Simulation summary

orthorhombic Ag₂S₂SnTe₂Zn in Fmm2, orthorhombic | DFT-PBEsol (remark: without LO-TO splitting) | maximum zone-center phonon frequency (no LO-TO splitting): 278 cm⁻¹
AgRbK2OI2 in I4mm | DFT-PBEsol (remark: without LO-TO splitting) | maximum zone-center phonon frequency (no LO-TO splitting): 489 cm⁻¹
monoclinic BrClFr in C2/m, monoclinic, at a pressure of 1 GPa | DFT-PBEsol (remark: without LO-TO splitting) | maximum zone-center phonon frequency (no LO-TO splitting): 248 cm⁻¹
trigonal MoSe₃Te₃Zr₂ in P3m1, trigonal | r2SCAN+rVV10 (remark: without LO-TO splitting) | maximum zone-center phonon frequency (no LO-TO splitting): 269 cm⁻¹
monoclinic CsI₂ in C2/m, monoclinic | DFT-PBEsol (remark: without LO-TO splitting) | maximum zone-center phonon frequency (no LO-TO splitting): 160 cm⁻¹
B2 CoGa in Pm-3m, +4.5% shear strain between [001] and [110] | AM05 (remark: without LO-TO splitting) | maximum zone-center phonon frequency (no LO-TO splitting): 279 cm⁻¹
trigonal AlAs₂B₅Sb₄ in P3m1, trigonal | DFT-PBEsol (remark: without LO-TO splitting) | maximum zone-center phonon frequency (no LO-TO splitting): 665 cm⁻¹
tetragonal CHfInSc₂ in P4/mmm, tetragonal, +1.5% axial strain in the [110] direction | DFT-PBEsol (remark: without LO-TO splitting) | maximum zone-center phonon frequency (no LO-TO splitting): 557 cm⁻¹
trigonal InN₂Sc in P3m1, trigonal, at a pressure of 12 GPa | DFT-r2SCAN (remark: without LO-TO splitting) | maximum zone-center phonon frequency (no LO-TO splitting): 600 cm⁻¹
triclinic As₂O₈Zn₃ in P1̄, triclinic | DFT-HSE06 (remark: without LO-TO splitting) | maximum zone-center phonon frequency (no LO-TO splitting): 885 cm⁻¹
SrMg2Ti2O7 in Imm2, -3% uniaxial strain along [100] | DFT-r2SCAN (remark: without LO-TO splitting) | maximum zone-center phonon frequency (no LO-TO splitting): 772 cm⁻¹
TiMo2Si2C5 in R3m, +1% biaxial strain in the (0001) plane | DFT-PBEsol (remark: without LO-TO splitting) | maximum zone-center phonon frequency (no LO-TO splitting): 764 cm⁻¹
rhombohedral CHfNb in R3m, rhombohedral | PET-OMAD-S (machine-learned potential) (remark: without LO-TO splitting) | maximum zone-center phonon frequency (no LO-TO splitting): 608 cm⁻¹
monoclinic AlAs₂Ga₂InSb₂ in Cm, monoclinic, -3% axial strain in the [001] direction | SevenNet-0 (machine-learned potential) (remark: without LO-TO splitting) | maximum zone-center phonon frequency (no LO-TO splitting): 304 cm⁻¹
trigonal Cu₂Ga₂Ge in P3̄m1, trigonal | DFT-PBEsol (remark: without LO-TO splitting) | maximum zone-center phonon frequency (no LO-TO splitting): 195 cm⁻¹
monoclinic CsH₂N in Cm, monoclinic, +1% isotropic strain within the (100) plane | DFT-PBEsol (remark: without LO-TO splitting) | maximum zone-center phonon frequency (no LO-TO splitting): 3360 cm⁻¹